DFT results

- monoclinic Nb5As2Se2(10-1) (C2/m), sites: 1: RPA, on RPBE's structures oxygen adsorption energy in the random phase approximation -0.73 eV
- RhBiSb (P21/c), (100) surface, sites: 1: RPA, on RPBE's structures oxygen adsorption energy in the random phase approximation 1.14 eV, RPA adsorption energy of OH 0.52 eV, RPA adsorption energy of O relative to that of OH 0.62 eV
- tetragonal Pt4Cu3Ga(101) (I4/mmm), sites: 1: RPA, on RPBE's structures oxygen adsorption energy in the random phase approximation 0.96 eV, RPA adsorption energy of OH 0.13 eV, RPA adsorption energy of O relative to that of OH 0.83 eV